Relaxed structures from a DFT study of CH2CH2OH adsorbed on Ir(111) precovered with 3.1 acac per nm²

They can include metastable forms and reference structures, such as a clean host or a free molecule. Learned potentials proposed many of the starting structures, and made any amorphous part.

A slab (C27H40Ir150O11), relaxed in rev-vdW-DF2 with the first 100 atoms held:
228
Lattice="13.643 0 0 -6.8215 11.8152 0 0 0 30" pbc="T T F"
Ir 1.364 0.788 6
Ir 4.093 0.788 6
Ir 6.821 0.788 6
Ir 9.55 0.788 6
Ir 12.279 0.788 6
Ir 0 3.151 6
Ir 2.729 3.151 6
Ir 5.457 3.151 6
Ir 8.186 3.151 6
Ir 10.914 3.151 6
Ir -1.364 5.514 6
Ir 1.364 5.514 6
Ir 4.093 5.514 6
Ir 6.822 5.514 6
Ir 9.55 5.514 6
Ir -2.729 7.877 6
Ir 0 7.877 6
Ir 2.729 7.877 6
Ir 5.457 7.877 6
Ir 8.186 7.877 6
Ir -4.093 10.24 6
Ir -1.364 10.24 6
Ir 1.364 10.24 6
Ir 4.093 10.24 6
Ir 6.822 10.24 6
Ir 0 0 8.228
Ir 2.729 0 8.228
Ir 5.457 0 8.228
Ir 8.186 0 8.228
Ir 10.914 0 8.228
Ir -1.364 2.363 8.228
Ir 1.364 2.363 8.228
Ir 4.093 2.363 8.228
Ir 6.822 2.363 8.228
Ir 9.55 2.363 8.228
Ir -2.729 4.726 8.228
Ir 0 4.726 8.228
Ir 2.729 4.726 8.228
Ir 5.457 4.726 8.228
Ir 8.186 4.726 8.228
Ir -4.093 7.089 8.228
Ir -1.364 7.089 8.228
Ir 1.364 7.089 8.228
Ir 4.093 7.089 8.228
Ir 6.821 7.089 8.228
Ir -5.457 9.452 8.228
Ir -2.729 9.452 8.228
Ir 0 9.452 8.228
Ir 2.729 9.452 8.228
Ir 5.457 9.452 8.228
Ir 0 1.575 10.456
Ir 2.729 1.575 10.456
Ir 5.457 1.575 10.456
Ir 8.186 1.575 10.456
Ir 10.914 1.575 10.456
Ir -1.364 3.938 10.456
Ir 1.364 3.938 10.456
Ir 4.093 3.938 10.456
Ir 6.822 3.938 10.456
Ir 9.55 3.938 10.456
Ir -2.729 6.301 10.456
Ir 0 6.301 10.456
Ir 2.729 6.301 10.456
Ir 5.457 6.301 10.456
Ir 8.186 6.301 10.456
Ir -4.093 8.665 10.456
Ir -1.364 8.665 10.456
Ir 1.364 8.665 10.456
Ir 4.093 8.665 10.456
Ir 6.821 8.665 10.456
Ir -5.457 11.027 10.456
Ir -2.729 11.027 10.456
Ir 0 11.027 10.456
Ir 2.729 11.027 10.456
Ir 5.457 11.027 10.456
Ir 1.364 0.788 12.684
Ir 4.093 0.788 12.684
Ir 6.821 0.788 12.684
Ir 9.55 0.788 12.684
Ir 12.279 0.788 12.684
Ir 0 3.151 12.684
Ir 2.729 3.151 12.684
Ir 5.457 3.151 12.684
Ir 8.186 3.151 12.684
Ir 10.914 3.151 12.684
Ir -1.364 5.514 12.684
Ir 1.364 5.514 12.684
Ir 4.093 5.514 12.684
Ir 6.822 5.514 12.684
Ir 9.55 5.514 12.684
Ir -2.729 7.877 12.684
Ir 0 7.877 12.684
Ir 2.729 7.877 12.684
Ir 5.457 7.877 12.684
Ir 8.186 7.877 12.684
Ir -4.093 10.24 12.684
Ir -1.364 10.24 12.684
Ir 1.364 10.24 12.684
Ir 4.093 10.24 12.684
Ir 6.822 10.24 12.684
Ir 0 0.001 14.916
Ir 8.185 0.01 14.914
Ir 10.924 0.005 14.916
Ir -1.362 2.358 14.915
Ir 1.377 2.362 14.925
Ir 4.097 2.361 14.927
Ir 6.82 2.373 14.937
Ir 9.541 2.366 14.943
Ir 0.01 4.71 14.908
Ir 2.738 4.722 14.892
Ir 8.18 4.72 14.94
Ir 10.919 4.714 14.899
Ir -1.356 7.084 14.86
Ir 1.383 7.092 14.899
Ir 4.084 7.092 14.931
Ir 6.798 7.088 14.9
Ir 9.527 7.073 14.874
Ir 0.003 9.448 14.88
Ir 2.729 9.441 14.935
Ir 5.455 9.448 14.938
Ir 8.16 9.445 14.877
Ir -2.731 9.456 14.876
Ir -4.07 11.812 14.95
Ir -1.351 11.812 14.938
Ir 5.452 4.727 14.95
Ir -2.713 6.328 17.015
Ir -0.018 6.309 17.023
Ir -4.107 8.664 17.014
Ir 2.73 11.042 17.045
Ir 0.011 1.603 17.098
Ir 2.705 1.55 17.116
Ir 5.45 1.566 17.113
Ir 10.898 1.576 17.097
Ir 4.083 3.919 17.134
Ir 6.827 3.948 17.112
Ir -1.329 3.967 17.084
Ir 2.699 6.348 17.089
Ir 5.438 6.323 17.118
Ir 8.224 6.329 17.066
Ir -1.395 8.628 17.057
Ir 4.08 8.707 17.143
Ir -5.45 10.978 17.063
Ir -2.742 10.985 17.134
Ir 0.046 11.032 17.069
Ir 8.177 1.589 17.233
Ir 1.391 4.013 17.197
Ir 9.608 3.98 17.163
Ir 1.292 8.673 17.203
Ir 6.862 8.651 17.242
Ir 5.484 11.047 17.188
O 8.081 6.726 19.035
C 2.161 4.636 19.141
O 2.456 5.986 19.057
C -1.064 8.718 19.114
C 0.389 9.257 19.136
O 0.401 10.64 19.05
O 5.502 1.187 19.199
O 0.131 1.499 19.234
O 2.828 1.592 19.204
C 3.537 3.876 19.185
O 6.869 3.936 19.209
C 9.814 4.244 19.248
C 5.706 6.764 19.173
C 7.032 7.616 19.154
O -1.421 3.837 19.268
O 4.092 8.515 19.266
O -2.633 10.572 19.278
C 5.642 11.324 19.349
O 10.976 1.408 19.36
C 7.824 1.716 19.364
H -1.663 2.882 19.41
H -2.233 5.691 19.537
H 9.077 4.991 19.564
H -1.058 7.719 19.576
C 11.221 0.202 19.705
C -0.048 0.359 19.748
H 9.579 3.259 19.676
H 5.925 5.84 19.73
C 6.572 1.039 19.84
C 3.351 2.565 19.804
H 4.24 4.483 19.78
C -2.493 4.65 19.802
C 4.651 7.53 19.82
C -2.099 9.541 19.765
H 5.675 10.342 19.815
H 8.681 1.339 19.934
C 7.472 3.081 19.898
H 2.477 11.161 20.114
H 0.369 5.083 20.229
H 8.176 9.117 20.187
C 1.244 4.431 20.333
H 1.156 7.617 20.304
C 1.169 8.716 20.317
H 2.213 9.031 20.267
H 0.896 3.393 20.42
C 7.326 8.453 20.39
H -5.031 11.461 20.539
C 3.428 11.357 20.639
H 6.472 9.05 20.729
C 0.818 0.003 20.922
H -2.457 4.546 20.907
H -3.177 8.149 20.948
H 3.814 10.41 21.031
C -2.604 9.08 21.107
C 6.5 0.409 21.206
H 7.605 7.768 21.215
C 3.664 2.373 21.261
H 1.781 4.724 21.258
H 3.657 6.348 21.266
C 4.3 7.242 21.254
H 0.719 9.075 21.265
H -1.184 11.552 21.255
C 7.67 3.435 21.354
H 7.984 4.485 21.428
H 0.599 11.671 21.422
H 10.042 0.234 21.473
H 1.019 0.915 21.503
H 3.686 1.306 21.514
H 4.627 2.843 21.504
H -3.267 9.827 21.563
H 7.192 11.049 21.561
H 3.744 8.072 21.709
H 8.413 2.786 21.837
H 5.205 7.019 21.839
H -1.769 8.836 21.782
H 2.899 2.88 21.872
H 6.716 3.34 21.9
H 6.377 1.182 21.982

A slab (C27H40Ir150O11), relaxed in rev-vdW-DF2 with the first 100 atoms held:
228
Lattice="13.643 0 0 -6.8215 11.8152 0 0 0 30" pbc="T T F"
Ir 1.364 0.788 6
Ir 4.093 0.788 6
Ir 6.821 0.788 6
Ir 9.55 0.788 6
Ir 12.279 0.788 6
Ir 0 3.151 6
Ir 2.729 3.151 6
Ir 5.457 3.151 6
Ir 8.186 3.151 6
Ir 10.914 3.151 6
Ir -1.364 5.514 6
Ir 1.364 5.514 6
Ir 4.093 5.514 6
Ir 6.822 5.514 6
Ir 9.55 5.514 6
Ir -2.729 7.877 6
Ir 0 7.877 6
Ir 2.729 7.877 6
Ir 5.457 7.877 6
Ir 8.186 7.877 6
Ir -4.093 10.24 6
Ir -1.364 10.24 6
Ir 1.364 10.24 6
Ir 4.093 10.24 6
Ir 6.822 10.24 6
Ir 0 0 8.228
Ir 2.729 0 8.228
Ir 5.457 0 8.228
Ir 8.186 0 8.228
Ir 10.914 0 8.228
Ir -1.364 2.363 8.228
Ir 1.364 2.363 8.228
Ir 4.093 2.363 8.228
Ir 6.822 2.363 8.228
Ir 9.55 2.363 8.228
Ir -2.729 4.726 8.228
Ir 0 4.726 8.228
Ir 2.729 4.726 8.228
Ir 5.457 4.726 8.228
Ir 8.186 4.726 8.228
Ir -4.093 7.089 8.228
Ir -1.364 7.089 8.228
Ir 1.364 7.089 8.228
Ir 4.093 7.089 8.228
Ir 6.821 7.089 8.228
Ir -5.457 9.452 8.228
Ir -2.729 9.452 8.228
Ir 0 9.452 8.228
Ir 2.729 9.452 8.228
Ir 5.457 9.452 8.228
Ir 0 1.575 10.456
Ir 2.729 1.575 10.456
Ir 5.457 1.575 10.456
Ir 8.186 1.575 10.456
Ir 10.914 1.575 10.456
Ir -1.364 3.938 10.456
Ir 1.364 3.938 10.456
Ir 4.093 3.938 10.456
Ir 6.822 3.938 10.456
Ir 9.55 3.938 10.456
Ir -2.729 6.301 10.456
Ir 0 6.301 10.456
Ir 2.729 6.301 10.456
Ir 5.457 6.301 10.456
Ir 8.186 6.301 10.456
Ir -4.093 8.665 10.456
Ir -1.364 8.665 10.456
Ir 1.364 8.665 10.456
Ir 4.093 8.665 10.456
Ir 6.821 8.665 10.456
Ir -5.457 11.027 10.456
Ir -2.729 11.027 10.456
Ir 0 11.027 10.456
Ir 2.729 11.027 10.456
Ir 5.457 11.027 10.456
Ir 1.364 0.788 12.684
Ir 4.093 0.788 12.684
Ir 6.821 0.788 12.684
Ir 9.55 0.788 12.684
Ir 12.279 0.788 12.684
Ir 0 3.151 12.684
Ir 2.729 3.151 12.684
Ir 5.457 3.151 12.684
Ir 8.186 3.151 12.684
Ir 10.914 3.151 12.684
Ir -1.364 5.514 12.684
Ir 1.364 5.514 12.684
Ir 4.093 5.514 12.684
Ir 6.822 5.514 12.684
Ir 9.55 5.514 12.684
Ir -2.729 7.877 12.684
Ir 0 7.877 12.684
Ir 2.729 7.877 12.684
Ir 5.457 7.877 12.684
Ir 8.186 7.877 12.684
Ir -4.093 10.24 12.684
Ir -1.364 10.24 12.684
Ir 1.364 10.24 12.684
Ir 4.093 10.24 12.684
Ir 6.822 10.24 12.684
Ir 2.733 0.004 14.938
Ir 8.17 0.015 14.932
Ir 10.921 0.012 14.909
Ir 13.636 0.001 14.913
Ir 1.368 2.364 14.923
Ir 4.09 2.357 14.924
Ir 6.814 2.373 14.938
Ir 9.533 2.367 14.944
Ir 12.273 2.358 14.917
Ir 0.004 4.708 14.903
Ir 2.737 4.715 14.88
Ir 5.454 4.723 14.947
Ir 8.181 4.723 14.942
Ir 10.917 4.718 14.903
Ir -1.361 7.111 14.889
Ir 1.381 7.071 14.876
Ir 4.095 7.083 14.917
Ir 6.806 7.086 14.899
Ir 9.532 7.075 14.878
Ir 5.46 9.448 14.93
Ir 8.166 9.444 14.88
Ir -2.717 9.455 14.899
Ir -0.012 9.45 14.879
Ir 2.751 9.451 14.902
Ir -1.357 11.807 14.943
Ir -2.708 6.334 17.026
Ir -0.012 6.31 17.027
Ir -4.095 8.658 17.024
Ir 1.385 8.656 17.003
Ir 2.71 11.027 17.04
Ir -0.001 1.597 17.099
Ir 2.692 1.552 17.112
Ir 5.449 1.56 17.115
Ir 10.881 1.574 17.093
Ir 4.081 3.913 17.124
Ir 6.822 3.947 17.11
Ir -1.33 3.963 17.084
Ir 2.705 6.325 17.067
Ir 5.442 6.318 17.111
Ir 8.223 6.334 17.076
Ir 4.085 8.703 17.125
Ir -5.469 10.979 17.054
Ir -2.773 11.007 17.13
Ir 0.014 10.995 17.096
Ir 8.165 1.583 17.247
Ir 1.384 4.019 17.198
Ir 9.605 3.984 17.164
Ir 6.861 8.651 17.232
Ir 5.465 11.043 17.192
Ir -1.34 8.636 17.308
O 2.469 5.99 19.043
O 8.059 6.753 19.044
C 2.167 4.644 19.134
C 6.99 7.627 19.149
O -0.041 10.515 19.12
O 5.484 1.245 19.204
O 0.088 1.5 19.23
O 2.785 1.613 19.202
C 3.54 3.877 19.177
O 6.864 3.965 19.2
C 9.812 4.253 19.248
C 5.684 6.757 19.177
O 4.009 8.454 19.237
C -0.362 9.214 19.221
O -1.433 3.803 19.273
O -2.975 10.84 19.298
O 10.92 1.382 19.357
C 7.811 1.747 19.381
H 11.945 2.85 19.4
C -1.776 8.774 19.366
C 5.606 11.32 19.361
H -2.209 5.668 19.546
C 11.136 0.144 19.615
H 9.086 5.013 19.562
H 1.676 8.549 19.6
H 9.558 3.272 19.675
H 5.919 5.835 19.73
C -0.118 0.382 19.776
C 3.331 2.573 19.8
H 4.252 4.476 19.767
C -2.489 4.632 19.808
C 4.574 7.47 19.793
H 5.648 10.336 19.822
H 2.318 11.147 19.839
C 6.547 1.103 19.855
C 7.466 3.119 19.901
H 0.438 7.315 19.935
H -1.863 7.811 19.881
C -2.673 9.78 19.897
H 8.658 1.37 19.966
C 0.654 8.389 19.979
H 0.355 5.069 20.201
H 8.046 9.206 20.165
C 1.244 4.439 20.322
H 0.912 3.398 20.416
C 7.251 8.481 20.38
C 3.268 11.208 20.396
H 3.586 10.188 20.632
H -5.091 11.677 20.642
H 6.363 9.018 20.733
H -2.461 4.524 20.913
C 0.707 0.078 20.991
H 0.629 8.724 21.037
C 6.479 0.452 21.21
H 1.766 4.756 21.247
C 4.17 7.161 21.207
H 7.586 7.815 21.2
C 3.633 2.382 21.261
H 4.029 6.078 21.326
C -3.112 9.586 21.325
H 0.516 11.597 21.343
H -1.274 11.7 21.302
H 3.085 11.77 21.331
C 7.661 3.491 21.352
H 7.962 4.545 21.412
H -3.667 8.639 21.415
H 3.623 1.318 21.522
H 4.61 2.823 21.503
H 3.24 7.68 21.472
H 0.768 0.984 21.614
H 7.14 11.054 21.577
H -3.739 10.413 21.674
H 8.414 2.858 21.839
H 2.882 2.915 21.866
H 6.71 3.39 21.902
H 4.976 7.464 21.898
H 6.516 1.208 22.011
H -2.223 9.498 21.973

A slab (C27H40Ir150O11), relaxed in rev-vdW-DF2 with the first 100 atoms held:
228
Lattice="13.643 0 0 -6.8215 11.8152 0 0 0 30" pbc="T T F"
Ir 1.364 0.788 6
Ir 4.093 0.788 6
Ir 6.821 0.788 6
Ir 9.55 0.788 6
Ir 12.279 0.788 6
Ir 0 3.151 6
Ir 2.729 3.151 6
Ir 5.457 3.151 6
Ir 8.186 3.151 6
Ir 10.914 3.151 6
Ir -1.364 5.514 6
Ir 1.364 5.514 6
Ir 4.093 5.514 6
Ir 6.822 5.514 6
Ir 9.55 5.514 6
Ir -2.729 7.877 6
Ir 0 7.877 6
Ir 2.729 7.877 6
Ir 5.457 7.877 6
Ir 8.186 7.877 6
Ir -4.093 10.24 6
Ir -1.364 10.24 6
Ir 1.364 10.24 6
Ir 4.093 10.24 6
Ir 6.822 10.24 6
Ir 0 0 8.228
Ir 2.729 0 8.228
Ir 5.457 0 8.228
Ir 8.186 0 8.228
Ir 10.914 0 8.228
Ir -1.364 2.363 8.228
Ir 1.364 2.363 8.228
Ir 4.093 2.363 8.228
Ir 6.822 2.363 8.228
Ir 9.55 2.363 8.228
Ir -2.729 4.726 8.228
Ir 0 4.726 8.228
Ir 2.729 4.726 8.228
Ir 5.457 4.726 8.228
Ir 8.186 4.726 8.228
Ir -4.093 7.089 8.228
Ir -1.364 7.089 8.228
Ir 1.364 7.089 8.228
Ir 4.093 7.089 8.228
Ir 6.821 7.089 8.228
Ir -5.457 9.452 8.228
Ir -2.729 9.452 8.228
Ir 0 9.452 8.228
Ir 2.729 9.452 8.228
Ir 5.457 9.452 8.228
Ir 0 1.575 10.456
Ir 2.729 1.575 10.456
Ir 5.457 1.575 10.456
Ir 8.186 1.575 10.456
Ir 10.914 1.575 10.456
Ir -1.364 3.938 10.456
Ir 1.364 3.938 10.456
Ir 4.093 3.938 10.456
Ir 6.822 3.938 10.456
Ir 9.55 3.938 10.456
Ir -2.729 6.301 10.456
Ir 0 6.301 10.456
Ir 2.729 6.301 10.456
Ir 5.457 6.301 10.456
Ir 8.186 6.301 10.456
Ir -4.093 8.665 10.456
Ir -1.364 8.665 10.456
Ir 1.364 8.665 10.456
Ir 4.093 8.665 10.456
Ir 6.821 8.665 10.456
Ir -5.457 11.027 10.456
Ir -2.729 11.027 10.456
Ir 0 11.027 10.456
Ir 2.729 11.027 10.456
Ir 5.457 11.027 10.456
Ir 1.364 0.788 12.684
Ir 4.093 0.788 12.684
Ir 6.821 0.788 12.684
Ir 9.55 0.788 12.684
Ir 12.279 0.788 12.684
Ir 0 3.151 12.684
Ir 2.729 3.151 12.684
Ir 5.457 3.151 12.684
Ir 8.186 3.151 12.684
Ir 10.914 3.151 12.684
Ir -1.364 5.514 12.684
Ir 1.364 5.514 12.684
Ir 4.093 5.514 12.684
Ir 6.822 5.514 12.684
Ir 9.55 5.514 12.684
Ir -2.729 7.877 12.684
Ir 0 7.877 12.684
Ir 2.729 7.877 12.684
Ir 5.457 7.877 12.684
Ir 8.186 7.877 12.684
Ir -4.093 10.24 12.684
Ir -1.364 10.24 12.684
Ir 1.364 10.24 12.684
Ir 4.093 10.24 12.684
Ir 6.822 10.24 12.684
Ir -0.002 0.006 14.91
Ir 2.755 0.002 14.937
Ir 8.184 0.008 14.91
Ir 10.92 0.008 14.909
Ir -1.359 2.358 14.92
Ir 1.377 2.365 14.925
Ir 4.101 2.365 14.927
Ir 6.821 2.368 14.941
Ir 9.544 2.366 14.95
Ir 0.008 4.71 14.911
Ir 2.739 4.72 14.896
Ir 8.177 4.705 14.915
Ir 10.919 4.715 14.904
Ir -1.355 7.082 14.864
Ir 1.378 7.09 14.901
Ir 4.085 7.08 14.94
Ir 6.801 7.083 14.904
Ir 9.541 7.077 14.859
Ir 0 9.447 14.882
Ir 2.725 9.437 14.928
Ir 5.444 9.446 14.93
Ir 8.165 9.447 14.884
Ir -2.73 9.458 14.875
Ir -1.351 11.813 14.935
Ir 5.458 4.725 14.956
Ir -2.741 6.334 17.029
Ir -0.023 6.303 17.027
Ir 8.215 6.317 17.049
Ir -4.117 8.64 17.025
Ir 2.729 11.037 17.043
Ir 0.011 1.601 17.106
Ir 2.71 1.558 17.107
Ir 5.452 1.569 17.11
Ir 10.895 1.573 17.104
Ir 4.092 3.923 17.143
Ir -1.33 3.96 17.087
Ir 6.848 3.96 17.137
Ir 2.692 6.341 17.087
Ir 5.474 6.324 17.149
Ir -1.4 8.626 17.056
Ir 4.072 8.692 17.139
Ir 6.842 8.698 17.099
Ir -5.439 11.004 17.052
Ir -2.747 10.98 17.124
Ir 0.043 11.03 17.063
Ir 8.177 1.58 17.226
Ir 1.391 4.013 17.208
Ir 9.602 3.995 17.176
Ir 1.288 8.671 17.205
Ir 5.46 11.053 17.152
O 0.398 10.644 19.045
C 2.162 4.635 19.147
O 2.476 5.986 19.064
C -1.076 8.726 19.112
C 0.378 9.262 19.131
O 5.49 1.19 19.188
O 2.829 1.583 19.183
C 3.527 3.864 19.193
O 7.049 8.493 19.197
O 0.13 1.375 19.268
C 7.83 1.644 19.345
O -1.405 3.799 19.27
O 6.933 3.897 19.281
C 9.83 4.218 19.26
C 5.588 6.567 19.263
O 4.056 8.431 19.277
O -2.632 10.589 19.257
C 5.575 11.229 19.323
O 10.981 1.358 19.395
H -1.614 2.837 19.418
C 0.005 0.147 19.586
H 9.094 4.959 19.597
H -2.205 5.644 19.588
H -1.074 7.73 19.582
H 9.578 3.231 19.672
C 6.811 7.329 19.654
H 5.6 10.22 19.742
C 11.221 0.16 19.755
C 6.557 1.003 19.826
C 3.334 2.551 19.802
H 4.217 4.454 19.814
C -2.472 4.598 19.826
H 5.628 5.595 19.763
C 4.502 7.406 19.849
C -2.103 9.563 19.757
H 8.677 1.224 19.898
C 7.516 2.994 19.93
H 0.367 5.09 20.225
C 1.24 4.436 20.335
H 1.15 7.625 20.293
C 1.154 8.724 20.314
H 2.194 9.054 20.269
H 2.513 11.113 20.26
H -4.8 11.669 20.268
H 0.891 3.399 20.424
H 8.705 6.899 20.55
H -5.883 10.245 20.486
C -5.814 11.339 20.518
C 7.642 6.923 20.838
C 3.468 11.355 20.758
H -2.437 4.462 20.928
H -3.066 8.156 21.029
C -2.588 9.146 21.122
C 6.454 0.384 21.196
H 7.34 5.952 21.239
H 3.877 10.435 21.191
H -1.211 11.502 21.215
C 3.619 2.347 21.263
H 1.776 4.732 21.26
C 4.145 7.188 21.296
H 0.697 9.073 21.263
C 7.744 3.249 21.405
H 3.627 1.279 21.51
H 4.583 2.805 21.526
H 8.346 4.158 21.534
H 3.138 7.56 21.515
H -3.318 9.861 21.522
H -6.056 11.683 21.545
H 0.559 11.674 21.456
H 10.082 0.273 21.554
H 4.212 6.123 21.557
H 7.538 7.69 21.626
H -1.741 9.024 21.816
H 8.266 2.414 21.887
H 2.846 2.854 21.862
H 6.781 3.415 21.917
H 4.866 7.736 21.93
H 6.268 1.155 21.96

A slab (C27H40Ir150O11), relaxed in rev-vdW-DF2 with the first 100 atoms held:
228
Lattice="13.643 0 0 -6.8215 11.8152 0 0 0 30" pbc="T T F"
Ir 1.364 0.788 6
Ir 4.093 0.788 6
Ir 6.821 0.788 6
Ir 9.55 0.788 6
Ir 12.279 0.788 6
Ir 0 3.151 6
Ir 2.729 3.151 6
Ir 5.457 3.151 6
Ir 8.186 3.151 6
Ir 10.914 3.151 6
Ir -1.364 5.514 6
Ir 1.364 5.514 6
Ir 4.093 5.514 6
Ir 6.822 5.514 6
Ir 9.55 5.514 6
Ir -2.729 7.877 6
Ir 0 7.877 6
Ir 2.729 7.877 6
Ir 5.457 7.877 6
Ir 8.186 7.877 6
Ir -4.093 10.24 6
Ir -1.364 10.24 6
Ir 1.364 10.24 6
Ir 4.093 10.24 6
Ir 6.822 10.24 6
Ir 0 0 8.228
Ir 2.729 0 8.228
Ir 5.457 0 8.228
Ir 8.186 0 8.228
Ir 10.914 0 8.228
Ir -1.364 2.363 8.228
Ir 1.364 2.363 8.228
Ir 4.093 2.363 8.228
Ir 6.822 2.363 8.228
Ir 9.55 2.363 8.228
Ir -2.729 4.726 8.228
Ir 0 4.726 8.228
Ir 2.729 4.726 8.228
Ir 5.457 4.726 8.228
Ir 8.186 4.726 8.228
Ir -4.093 7.089 8.228
Ir -1.364 7.089 8.228
Ir 1.364 7.089 8.228
Ir 4.093 7.089 8.228
Ir 6.821 7.089 8.228
Ir -5.457 9.452 8.228
Ir -2.729 9.452 8.228
Ir 0 9.452 8.228
Ir 2.729 9.452 8.228
Ir 5.457 9.452 8.228
Ir 0 1.575 10.456
Ir 2.729 1.575 10.456
Ir 5.457 1.575 10.456
Ir 8.186 1.575 10.456
Ir 10.914 1.575 10.456
Ir -1.364 3.938 10.456
Ir 1.364 3.938 10.456
Ir 4.093 3.938 10.456
Ir 6.822 3.938 10.456
Ir 9.55 3.938 10.456
Ir -2.729 6.301 10.456
Ir 0 6.301 10.456
Ir 2.729 6.301 10.456
Ir 5.457 6.301 10.456
Ir 8.186 6.301 10.456
Ir -4.093 8.665 10.456
Ir -1.364 8.665 10.456
Ir 1.364 8.665 10.456
Ir 4.093 8.665 10.456
Ir 6.821 8.665 10.456
Ir -5.457 11.027 10.456
Ir -2.729 11.027 10.456
Ir 0 11.027 10.456
Ir 2.729 11.027 10.456
Ir 5.457 11.027 10.456
Ir 1.364 0.788 12.684
Ir 4.093 0.788 12.684
Ir 6.821 0.788 12.684
Ir 9.55 0.788 12.684
Ir 12.279 0.788 12.684
Ir 0 3.151 12.684
Ir 2.729 3.151 12.684
Ir 5.457 3.151 12.684
Ir 8.186 3.151 12.684
Ir 10.914 3.151 12.684
Ir -1.364 5.514 12.684
Ir 1.364 5.514 12.684
Ir 4.093 5.514 12.684
Ir 6.822 5.514 12.684
Ir 9.55 5.514 12.684
Ir -2.729 7.877 12.684
Ir 0 7.877 12.684
Ir 2.729 7.877 12.684
Ir 5.457 7.877 12.684
Ir 8.186 7.877 12.684
Ir -4.093 10.24 12.684
Ir -1.364 10.24 12.684
Ir 1.364 10.24 12.684
Ir 4.093 10.24 12.684
Ir 6.822 10.24 12.684
Ir 5.455 0.007 14.911
Ir 1.351 2.345 14.925
Ir 4.079 2.369 14.887
Ir 6.817 2.365 14.936
Ir -0.018 4.722 14.922
Ir 2.707 4.723 14.881
Ir 5.458 4.723 14.888
Ir 10.903 4.717 14.913
Ir -1.35 7.076 14.887
Ir 1.361 7.088 14.898
Ir 4.08 7.087 14.897
Ir 6.823 7.085 14.89
Ir 9.538 7.068 14.896
Ir 5.429 9.439 14.922
Ir 8.177 9.437 14.919
Ir -2.73 9.454 14.892
Ir 0.013 9.462 14.899
Ir 2.721 9.458 14.941
Ir -6.796 11.805 14.927
Ir 1.39 11.813 14.931
Ir 4.096 11.813 14.898
Ir 2.732 0 14.953
Ir 9.543 2.364 14.955
Ir 12.27 2.354 14.952
Ir 8.168 4.726 14.953
Ir 5.432 1.555 17.048
Ir 1.354 3.939 17.047
Ir 5.463 6.289 17.022
Ir -1.376 8.631 17.016
Ir 0.04 1.565 17.132
Ir 8.174 1.558 17.107
Ir 10.89 1.607 17.102
Ir -1.343 3.992 17.129
Ir 4.064 3.98 17.081
Ir 6.794 3.974 17.139
Ir -2.7 6.306 17.058
Ir 2.723 6.284 17.11
Ir -4.069 8.642 17.092
Ir 4.062 8.636 17.115
Ir 6.786 8.64 17.061
Ir 1.323 8.725 17.092
Ir -5.419 11.002 17.129
Ir -2.693 10.999 17.109
Ir -0.005 11.039 17.12
Ir 5.492 11.023 17.061
Ir 2.761 1.634 17.226
Ir 9.546 3.978 17.161
Ir 0.036 6.347 17.246
Ir 8.194 6.358 17.257
Ir 2.829 11.061 17.258
O 5.011 1.465 19.026
O 6.834 8.206 19.041
O 10.698 1.24 19.107
C 3.766 2.07 19.133
C 4.012 3.598 19.129
C 2.32 6.517 19.146
C -4.427 8.436 19.135
O 0.884 8.416 19.081
C 5.293 11.141 19.117
O -0.109 1.294 19.244
O 7.831 1.489 19.198
C 0.851 7.029 19.154
C 7.996 7.458 19.172
O 3.91 8.355 19.232
C -0.092 11.17 19.224
C 3.829 11.664 19.187
C 9.604 3.936 19.274
O 6.409 3.96 19.266
O -2.443 10.625 19.255
O -5.324 10.685 19.256
H 11.875 2.814 19.435
O -1.582 3.786 19.363
H 9.462 2.893 19.576
H 8.75 4.505 19.645
H -2.609 5.534 19.631
H 5.38 10.154 19.596
H 0.74 10.519 19.561
H 3.172 4.076 19.652
H 2.339 5.569 19.702
H -3.576 7.969 19.657
C 12.98 0.317 19.805
C 7.099 0.685 19.81
C 5.279 3.938 19.812
C 3.22 7.491 19.818
C -4.824 9.684 19.823
C -1.328 10.587 19.817
C 10.873 4.469 19.873
H 2.748 0.503 20.21
H -1.02 6.911 20.212
C 2.963 1.571 20.32
H 7.226 5.778 20.296
C 0.011 6.545 20.322
H 2.616 10.217 20.281
H 2.006 2.109 20.378
H -0.012 5.447 20.357
C 7.904 6.625 20.44
C 3.101 11.188 20.444
H 9.185 0.12 20.746
H 8.886 6.247 20.756
H 10.895 4.344 20.977
H -1.712 8.884 21.048
C -1.267 9.884 21.151
C 13.091 0.287 21.305
C 6.822 1.005 21.257
H 3.523 1.731 21.264
C 5.234 4.291 21.275
H 0.417 6.932 21.277
H 7.498 7.257 21.251
C 3.27 7.529 21.324
C -4.779 9.726 21.328
H 3.807 11.066 21.284
H 4.958 5.355 21.362
H 5.742 0.974 21.452
H 7.214 2.002 21.488
H -0.237 9.778 21.509
H 0.383 0.758 21.632
H 12.248 0.872 21.714
H 6.218 4.161 21.744
H 4.241 7.91 21.67
H 2.487 8.23 21.664
H -4.059 9.005 21.732
H 7.864 9.446 21.701
H -4.553 10.739 21.688
H 6.191 11.081 21.696
H 4.469 3.706 21.806
H 3.049 6.55 21.769
H 7.308 0.265 21.913
H -1.862 10.44 21.892
